{"compound": "amorphous mixed oxide of indium, gallium and zinc in the atomic proportions 2:3:1", "system": "H atom (neighbours Ga at 1.68 Å (which has 4 O), In at 1.97 Å (5 O); nearest O at 2.51 and 2.56 Å) at an O vacancy holding two H (charge +2; as one H on metal and a hydroxyl; the missing O was bonded to 1 In and 2 Ga; nearest metals Ga at 2.0 Å, In at 2.0 Å, Ga at 2.5 Å, Zn at 3.5 Å and Ga at 3.5 Å)", "method": "HSE06 on r²SCAN geometries", "remark": "such values missed their lab check, which had only other elements; a learned potential made the glass", "quadrupole coupling C_Q of ²H [MHz]": 0.066, "field-gradient asymmetry η": 0.25}
{"compound": "low-density amorphous InGaZnO₄ (5.53 g/cm³)", "system": "H atom (neighbours Ga at 1.62 Å (which has 4 O), Zn at 2.02 Å (4 O); nearest O at 2.44 and 2.46 Å) at interstitial H (charge -1; as H on metal; nearest metals Ga at 1.6 Å, Zn at 2.0 Å, Ga at 2.6 Å, Zn at 3.1 Å and In at 3.2 Å)", "method": "r2SCAN", "remark": "such values missed their lab check, which had only other elements; a learned potential made the glass; usually not the lowest form at this charge", "quadrupole coupling C_Q of ²H [MHz]": 0.054, "field-gradient asymmetry η": 0.45}
{"compound": "amorphous ternary oxide containing indium and zinc in a mole ratio of 1 to 3", "system": "H atom (neighbours Zn at 1.64 Å (which has 3 O), Zn at 1.65 Å (3 O); nearest O at 2.65 and 2.74 Å; H at 2.18 Å) at an O vacancy holding two H (charge 0; as two H on metals; the missing O was bonded to 1 In and 3 Zn; nearest metals Zn at 2.1 Å, Zn at 2.1 Å, Zn at 2.3 Å, In at 2.3 Å and Zn at 3.2 Å)", "method": "r2SCAN", "remark": "such values missed their lab check, which had only other elements; a learned potential made the glass", "quadrupole coupling C_Q of ²H [MHz]": 0.074, "field-gradient asymmetry η": 0.35}
{"compound": "amorphous ternary oxide containing gallium and zinc in a mole ratio of 5 to 1", "system": "H atom (neighbours Ga at 1.55 Å (which has 4 O); nearest O at 2.36 and 2.46 Å) at interstitial H (charge -1; as H on metal; nearest metals Ga at 1.6 Å, Ga at 2.4 Å, Ga at 2.9 Å, Ga at 3.0 Å and Zn at 3.1 Å)", "method": "HSE06 on r²SCAN geometries", "remark": "such values missed their lab check, which had only other elements; a learned potential made the glass; usually not the lowest form at this charge", "quadrupole coupling C_Q of ²H [MHz]": 0.081, "field-gradient asymmetry η": 0.11}
{"compound": "amorphous mixed oxide of indium, gallium and zinc in the atomic proportions 1:3:2", "system": "H atom (of a hydroxyl; nearest O at 0.984 and 1.89 Å; its O has Zn at 1.97 Å (which has 4 O), In at 2.11 Å (6 O)) at interstitial H (charge +1; as a hydroxyl; nearest metals Zn at 2.5 Å, In at 2.7 Å, Zn at 2.8 Å, Ga at 3.0 Å and Zn at 3.0 Å)", "method": "r2SCAN", "remark": "such values missed their lab check, which had only other elements; a learned potential made the glass", "quadrupole coupling C_Q of ²H [MHz]": 0.237, "field-gradient asymmetry η": 0.07}
{"compound": "a-Ga₂O₃", "system": "H atom (neighbours Ga at 1.53 Å (which has 3 O); nearest O at 2.62 and 2.64 Å) at interstitial H (charge -1; as H on metal; nearest metals Ga at 1.5 Å, Ga at 3.0 Å, Ga at 3.1 Å, Ga at 3.1 Å and Ga at 3.2 Å)", "method": "HSE06 on r²SCAN geometries", "remark": "such values missed their lab check, which had only other elements; a learned potential made the glass; usually not the lowest form at this charge", "quadrupole coupling C_Q of ²H [MHz]": 0.084, "field-gradient asymmetry η": 0.06}
{"compound": "amorphous mixed oxide of indium, gallium and zinc in the atomic proportions 4:2:3", "system": "H atom (neighbours Ga at 1.60 Å (which has 3 O), Zn at 1.96 Å (4 O); nearest O at 2.34 and 2.46 Å) at interstitial H (charge -1; as H on metal; nearest metals Ga at 1.6 Å, Zn at 2.0 Å, In at 2.7 Å, Zn at 3.0 Å and Zn at 3.3 Å)", "method": "r2SCAN", "remark": "such values missed their lab check, which had only other elements; a learned potential made the glass; usually not the lowest form at this charge", "quadrupole coupling C_Q of ²H [MHz]": 0.059, "field-gradient asymmetry η": 0.43}
{"compound": "amorphous ternary oxide containing indium and zinc in a mole ratio of 2 to 1", "system": "H atom (of a hydroxyl; nearest O at 0.974 and 2.18 Å; its O has In at 2.22 Å (which has 6 O), In at 2.24 Å (6 O), In at 2.65 Å (6 O)) at interstitial H (charge -1; as a hydroxyl; nearest metals Zn at 2.6 Å, In at 2.7 Å, In at 2.8 Å, Zn at 2.9 Å and In at 3.1 Å)", "method": "HSE06 on r²SCAN geometries", "remark": "such values missed their lab check, which had only other elements; a learned potential made the glass; it may ionize in a larger cell; metals trap two of the electrons, and in HSE06 such forms are almost never as stable as charge +1", "quadrupole coupling C_Q of ²H [MHz]": 0.272, "field-gradient asymmetry η": 0.02}
{"compound": "amorphous mixed oxide of indium, gallium and zinc in the atomic proportions 3:1:1", "system": "H atom (neighbours In at 1.82 Å (which has 4 O), In at 2.17 Å (6 O); nearest O at 2.62 and 2.66 Å) at interstitial H (charge -1; as H on metal; nearest metals In at 1.8 Å, In at 2.2 Å, Ga at 2.6 Å, In at 2.8 Å and In at 3.4 Å)", "method": "HSE06 on r²SCAN geometries", "remark": "such values missed their lab check, which had only other elements; a learned potential made the glass; usually not the lowest form at this charge; includes a lasting rearrangement of the glass", "quadrupole coupling C_Q of ²H [MHz]": 0.061, "field-gradient asymmetry η": 0.04}